Computed values

At the r2SCAN+rVV10 level, a free-standing ZrO2 slab (parent phase: polar orthorhombic Pca21, orientation: (010), cation layers: 3) (polar c axis, bare surfaces) (remark: not checked against measurements; it may have no barrier to the lower form; only metastable) shows a mean bond length of O bound to 2 cations (at the face with the higher vacuum level) of 1.97 Å, a mean Bader charge of O bound to 2 cations (at the face with the higher vacuum level) of -1.21 e, a mean bond length of O bound to 3 cations (at the face with the higher vacuum level) of 2.20 Å and a mean Bader charge of O bound to 3 cations (at the face with the higher vacuum level) of -1.36 e.
At the r2SCAN+rVV10 level, a free-standing (011) film of 8 cation layers cut from polar orthorhombic (Pca21) Hf0.5Zr0.5O2 (polar axis c, Hf and Zr in alternate planes, at -1.5% biaxial strain, with 1 × (OH⁻ added on the positive face and H⁺ added on the negative face) per 36 Å² cell) (remark: not checked against measurements) shows a mean bond length of O bound to 2 cations (at the polarization's negative face) of 2.05 Å, a mean Bader charge of O bound to 2 cations (at the polarization's negative face) of -1.31 e, a mean bond length of O bound to 3 cations (at the polarization's negative face) of 2.11 Å, a mean Bader charge of O bound to 3 cations (at the polarization's negative face) of -1.31 e, a mean bond length of OH bound to 2 cations (at the polarization's negative face) of 2.20 Å and a mean Bader charge of OH bound to 2 cations (at the polarization's negative face) of -0.72 e.
According to r2SCAN+rVV10, a free-standing HfO2 slab (parent phase: polar orthorhombic Pca21, orientation: (110), cation layers: 3) (polar c axis, bare surfaces) (remark: not checked against measurements; it may have no barrier to the lower form; only metastable) has a mean bond length of O bound to 2 cations (at the surface) of 2.01 Å, a mean Bader charge of O bound to 2 cations (at the surface) of -1.27 e, a mean bond length of O bound to 3 cations (at the surface) of 2.13 Å and a mean Bader charge of O bound to 3 cations (at the surface) of -1.32 e.